Computed values

[rev-vdW-DF2] HF adsorbed on Al-terminated Al3Ti(110): F-H bond length within the adsorbate = 0.95 Å
[r2SCAN-D4//ωB97X-D3(BJ)] ionizing electron–Ir(CO)(PF3) collision in the gas phase that yields the Ir(PF3) cation, a neutral CO fragment and 2 free electrons (remark: not checked against measurements): thermochemical threshold energy at 0 K = 10.56 eV
[ωB97X-D3(BJ)] gaseous MoO2ClI⁻, doublet, anion of: chloroiododioxomolybdenum: Mo-O distance (center to ligand) = 1.697 Å, Mo-Cl distance = 2.348 Å, Mo-I distance = 2.677 Å, Cl-Mo-I angle = 96 degrees, Cl-Mo-O angle = 111 degrees, I-Mo-O angle = 110 degrees
[one-shot HSE06 on r2SCAN+rVV10 orbitals and geometries] slab model of the tetragonal Hf0.5Zr0.5O2 (001) surface (P42/nmc, free-standing, 8 cation layers), indexed on a 3.6 × 3.6 × 5.2 Å cell, Hf and Zr in alternate planes, in-plane lattice relaxed, with areas as cut, bare (remark: not checked against measurements; the film left that phase as it relaxed, and what it became depends on the search; the k-mesh can miss a band edge): ionisation energy (mean of both faces) = 9.11 eV, electron affinity (mean of both faces) = 3.43 eV, calculated band gap (counting any surface states) = 5.68 eV